Calculated properties

InAl<sub>3</sub>Se<sub>6</sub> [Cm] was studied in DFT (r2SCAN), where its average Se-site bond length (first coordination sphere) equals 2.504 angstrom. Within DFT-PBE, InGa<sub>2</sub>AlSe<sub>6</sub> [Cm] is found to have an average Se-site bond length (first coordination sphere) of 2.561 angstrom. Within DFT-PBE, Ba<sub>4</sub>Cu<sub>2</sub>O<sub>3</sub>Se<sub>3</sub> [Cm] is found to have an average Se-site bond length (first coordination sphere) of 2.463 angstrom. Sn<sub>3</sub>CdSe<sub>4</sub> [C2/m] was studied in rev-vdW-DF2, where its average Se-site bond length (first coordination sphere) equals 2.907 angstrom. CdHgSe2 [C2] was studied in DFT-PBE, where its average Se-site bond length (first coordination sphere) equals 2.757 angstrom. InGaSe<sub>3</sub> [C2/m] was studied in DFT (r2SCAN), where its average Se-site bond length (first coordination sphere) equals 2.618 angstrom. BeCd2HgSe4 [Pm] was studied in DFT-PBE, where its average Se-site bond length (first coordination sphere) equals 2.528 angstrom.